First-principles data

rev-vdW-DF2 gives Rh(hfac)(CO)2 adsorbed on Rh(211) precovered with 5.6 CO per nm² (1.78 nm² cell, hfac: hexafluoroacetylacetonate) (remark: this method missed its lab check on clean surfaces) an adsorption energy (negative if bound) of -2.48 eV.

hybrid DFT (HSE06) gives gallium substituting for boron next to an adsorbed hydrogen atom in suspended monolayer h-BN (remark: such sites, shapes and spins missed their lab check) a distance from the Ga atom to its nearest neighbour, N (charge 0) of 1.87 Å, a Bader charge of the Ga atom (charge 0) of 1.16 e, a distance from the H atom to its nearest neighbour, N (charge 0) of 1.01 Å, a Bader charge of the H atom (charge 0) of 0.43 e, a net spin moment (charge -1) of 0.0 μB and a distance from the Ga atom to its nearest neighbour, H (charge -1) of 1.56 Å.

DFT (r2SCAN) gives an In atom (bonded to 5 O; 3.75 Å from the defect) at an O vacancy holding one H (charge +1; as H on metal; the missing O was bonded to 4 In and 1 Zn; nearest metals Zn at 2.1 Å, In at 2.3 Å, In at 2.3 Å, In at 2.5 Å and In at 2.7 Å) in amorphous oxide of In and Zn in the atomic ratio 2:1 (remark: such values missed their lab check, which had only other elements; a learned potential made the glass) a quadrupole coupling C_Q of ¹¹⁵In of -215 MHz and a field-gradient asymmetry η of 0.55.

binary-encounter-Bethe (BEB) theory on Hartree-Fock orbitals with an ωB97M-V threshold predicts that gaseous AlCl3(NMe3) (name: trichloro(trimethylamine)aluminium) (remark: this method missed its lab check) has a peak total electron-impact ionization cross section of 21.2 Å².